Calculated properties

formula, symmetry, case, method, r²SCAN adsorption energy of CO [eV]
Mn3Pd7, C2/m, (510) surface, r²SCAN, -2.034
FeB-type TiSi, Pnma, "(211) surface, slab: large", r²SCAN, -2.026